- SiC in P6<sub>3</sub>mc, oxygen on the carbon sublattice at the C core of a basal 30° Shockley partial, 4H polytype, Burgers vector 1/3⟨1-100⟩, line along ⟨11-20⟩, glide plane (0001), core structure: glide set, with its core atoms paired along the line, one defect per 12.3 Å of line: r2SCAN d<sub>min</sub>(O–X) in bulk, X = any neighboring atom, charge state +2 2 Å, Lowdin charge of O, bulk defect in charge state +2 -0.68 e